Computed values

Compound, Case, Functional, pre-recoil H–Si bond distance between the kicked species and the surface [Å], Bader charge on the kicked H atom before the kick [e]
Si(111):H (1 H per top Si) + 3.5 HCl/nm², "recoil ejection of H from the surface, H atom 0.20 Å below the topmost atom, with 1 H-Si bond to the surface, recoil along the outward surface normal, 1.15 nm² cell, 0 K", r²SCAN, 1.48, -0.62